Computed values

DFT (r2SCAN) predicts that Hf₃FeIr₂ in #123 (under biaxial strain of +2.4% in the (001) plane) has a degree of spin polarisation around EF of 23.21 %, a largest single-site spin moment (m_max) of 1.575 Bohr magnetons, a strain energy of 12.29 meV per atom and a mean biaxial stress (tension positive) of 4.062 GPa.
mBEEF gives Rb₃PoF in #221 a V/N of 36.2 Å^3/atom.
TM gives WPd6Ga in P4/mmm (+1% biaxial strain in the (100) plane) a mean density of states in a window of roughly ±0.2 eV centred on EF of 0.705 states/eV per atom.
r2SCAN+rVV10 gives CSe2 in Pa-3 (at 3 GPa) a calculated E_gap of 2.12 eV.